An O atom (neighbours In at 2.09 Å (which has 5 O), In at 2.10 Å (5 O), In at 2.14 Å (5 O); 2.63 Å from the defect) at an O vacancy (charge +2; the missing O was bonded to 2 In and 2 Zn; nearest metals Zn at 2.2 Å, In at 2.4 Å, In at 2.4 Å, Ga at 3.0 Å and Zn at 3.5 Å) in glassy InGaZnO$_{4}$ was studied in r2SCAN ΔSCF (remark: not checked against measurements; a learned potential made the glass; includes a lasting rearrangement of the glass; without the cell's charged background, about 0.2 eV higher per unit of positive charge), where its O 1s BE shift vs. mean O BE of the defect-free film equals -0.05 eV.